## zinc-blende SiGe (F-43m), Ir on Si's site, an ordered alloy, charge 0, spin 1/2, about C3v symmetry, nucleus: Ge with 4 Si at 2.40 Å, 5.99 Å from the atom with the most spin, mean of 3 alike
HSE06 results
remark: the isotropic part lacks core polarization
isotropic ⁷³Ge hyperfine constant: -8.87 MHz
b(⁷³Ge) (hyperfine tensor with A∥ = a + 2b): -1.32 MHz

## α-Ge, substitutional tungsten (W_Ge), at the measured lattice, charge -1, spin 1/2, about D2d symmetry, nucleus: Ge with 4 Ge at 2.45 Å, 6.17 Å from the atom with the most spin, mean of 4 alike
HSE06 results
remark: the isotropic part lacks core polarization
isotropic ⁷³Ge hyperfine constant: -1.06 MHz
b(⁷³Ge) (hyperfine tensor with A∥ = a + 2b): -0.15 MHz

## rutile GeO2, silver dopant on a germanium site (Ag_Ge), charge -1, spin 1, about D2h symmetry, nucleus: Ge with 6 O at 1.82 to 1.93 Å, 2.91 Å from the atom with the most spin, mean of 2 alike
HSE06 results
remark: the isotropic part lacks core polarization
isotropic ⁷³Ge hyperfine constant: 5.25 MHz
b(⁷³Ge) (hyperfine tensor with A∥ = a + 2b): -0.06 MHz